{"formula": "Sc4Zr5", "sg": "I4/mmm", "case": "(110) facet, 20.2 Å film", "xc": "mBEEF", "average DOS within approximately ±0.2 eV of the Fermi level [states/eV per atom]": 1.353}
{"formula": "NbSnS2Se2", "sg": "C2/m", "case": "two-dimensional crystal, 1 layer", "xc": "DFT (LDA)", "average DOS within approximately ±0.2 eV of the Fermi level [states/eV per atom]": 0.443}
{"formula": "Ir2Si", "sg": "Fm-3m", "case": "(111) surface, 12.9 Å film", "xc": "DFT-PBEsol", "average DOS within approximately ±0.2 eV of the Fermi level [states/eV per atom]": 0.837}
{"formula": "LaTaGe", "sg": "P4/nmm", "xc": "DFT-r2SCAN", "average DOS within approximately ±0.2 eV of the Fermi level [states/eV per atom]": 0.702}
{"formula": "Ba4PdAu", "sg": "C2/c", "case": "(001) surface, 9.5 Å film", "xc": "DFT-r2SCAN", "average DOS within approximately ±0.2 eV of the Fermi level [states/eV per atom]": 0.867}
{"formula": "Sc2FePt", "case": "slab cut parallel to the (110) plane, about 11 Å thick", "xc": "DFT-r2SCAN", "remark": "doubtful: the cells may differ in a second way, such as a distortion that only some of them made, so their differences needn't come from the stated change", "average DOS within approximately ±0.2 eV of the Fermi level [states/eV per atom]": 0.658}
{"formula": "RuPt8", "sg": "I4/mmm", "xc": "DFT-HSE06", "average DOS within approximately ±0.2 eV of the Fermi level [states/eV per atom]": 1.186}
{"formula": "Ag3Cu2Al2", "sg": "R3m", "case": "(11-20) facet, 7.0 Å film", "xc": "HLE17", "average DOS within approximately ±0.2 eV of the Fermi level [states/eV per atom]": 0.312}